DFT results

- YAlGeO5 (space group Pbam): r2SCAN total magnetic moment per atom 0.00 μB per atom
- orthorhombic Cs2Sn2O3 (space group Pmmn): r2SCAN total magnetic moment per atom 0.00 μB per atom
- NaLi3S2 (space group P21/m): r2SCAN+rVV10 total magnetic moment per atom 0.00 μB per atom
- tetragonal Ba2HgZnN2 (space group I4/mmm): r2SCAN total magnetic moment per atom 0.00 μB per atom
- monoclinic BaAuPb3 (space group C2/m): r2SCAN total magnetic moment per atom 0.00 μB per atom
- PtPb (space group P63/mmc): r2SCAN total magnetic moment per atom 0.00 μB per atom
- tetragonal lead bromochloride (space group P4/nmm): r2SCAN+rVV10 total magnetic moment per atom 0.00 μB per atom
- monoclinic LiMgAlSe3 (space group Cm): HSE06 total magnetic moment per atom 0.00 μB per atom
- tetragonal CaAuH (space group P4/nmm): r2SCAN total magnetic moment per atom 0.00 μB per atom
- α-BeH2 (space group Ibam): r2SCAN total magnetic moment per atom 0.00 μB per atom
- tetragonal indium(I) bromide (space group P4/nmm): optB86b-vdW total magnetic moment per atom 0.00 μB per atom
- monoclinic zinc phosphorus trisulfide (space group C2/m): r2SCAN+D4 total magnetic moment per atom 0.00 μB per atom
- tetragonal NaPaN2 (space group I4_1/amd): r2SCAN total magnetic moment per atom 0.00 μB per atom
- PbPt(CN)4 (space group P2/c): r2SCAN+rVV10 total magnetic moment per atom 0.00 μB per atom
- orthorhombic Sr6Ni2ZnGe (space group Pmm2): r2SCAN total magnetic moment per atom 0.05 μB per atom
- orthorhombic TlCuSe (space group Pnma): HSE06 total magnetic moment per atom 0.00 μB per atom